Within optB88-vdW, CaPtPb2O6 [Cmmm] is found to have a cell volume per atom of 15.0 Å^3/atom.
Within PET-OMat-S (machine-learned potential), beta′-TiCu4 is found to have an incompressibility of 137 GPa.
Within HSE06 hybrid DFT, ScZn2SbO6 [R3] is found to have a computed E_gap of 4.49 eV.
NbCrN [P4/nmm] (+2% uniaxial strain along [001], other dimensions held) was studied in r2SCAN meta-GGA, where its computed E_gap equals 0.00 eV.